formula	space group	case	method	remark	top zone-centre optical mode [cm-1]
TiRuRhGe	F4̄3m, #216	-	HSE12	without LO-TO splitting	251
Mn2CoAl	F-43m	-1.5% biaxial strain in the (110) plane	r2SCAN	doubtful: the run may have ended in a false, metastable or unconverged electronic or spin state; without LO-TO splitting	361
TaPd₂	Cmcm, #63	ε_biax = -0.8% in the (001) plane	PBEsol	without LO-TO splitting	226
CrCo₂Zn	Fm3̄m, #225	-	PET-OMat-S (machine-learned potential)	without LO-TO splitting	255